With vdW-DF, we obtain for ZnTiCl$_6$ in Fm$\bar{3}$m, #225 a Poisson's ratio (Hill average) of 0.337, a longitudinal speed of sound in a polycrystal of 4.769 km/s, a transverse speed of sound in a polycrystal of 2.366 km/s and an elastic Debye temperature of 255.0 K. Calculations on WSeTe in C2/m (C2/m order with 55% unlike pairs) with rev-vdW-DF2 yield an energy relative to the C2/m order with 65% unlike pairs of -1.106 meV/atom.